DFT results

formula  case  functional  remark  result
adsorbate-free Rh(111)  O atom (bonded to H and C) of intact adsorbed acetic acid, coverage 1.01 per nm²  r2SCAN ΔSCF on r2SCAN+rVV10 geometries  not checked against measurements  ΔBE(O 1s) vs. O bonded to H and C in AcOH(g), bare-surface work function added -1.85 eV; initial-state part of the O 1s shift (relative to O bonded to H and C in gaseous AcOH, after adding the adsorbate-free surface's work function) 1.24 eV; final-state (screening) part of the O 1s shift (relative to O bonded to H and C in gaseous AcOH, after adding the adsorbate-free surface's work function) -3.09 eV
Si substituting for Al at the Σ5 (210)[001] symmetric tilt grain boundary in L12 Al3Sc  one solute atom per 1.12 nm²  RPBE  not checked against measurements  Rice-Wang change in cleavage work per impurity atom (negative when embrittling), impurity at its minimum-energy site on either cleaved surface -0.24 eV
gas-phase dissociative electron attachment e⁻ + AlMe3(PH3) → AlMe2(PH3) + CH3⁻  -  PBE0-D3(BJ)//ωB97X-D3(BJ)  not checked against measurements  thermodynamic threshold (T = 0 K) 3.42 eV
OH-terminated amorphous SiO2 (4.1 OH nm⁻²)  Si atom (in H8NSi3; bonded to 2 H and N, and to O of the surface) of the adsorbed product of the step O-H* + SiH3(NSi2H6) → O-SiH2(NSi2H6)* + H2, coverage 0.69 per nm²  PBEsol ΔSCF on r2SCAN+rVV10 geometries  its lab check passed, but had no case like this; one small patch, and a learned potential made the glass; the surface is metastable, as it has a lower form; the product may have lower forms  Si 2p3/2 core-electron binding energy (CEBE) from the adsorbate-free substrate's vacuum level on a scale anchored to one measured line 107.35 eV; Si 2p3/2 relative binding energy (substrate line set to zero) -1.24 eV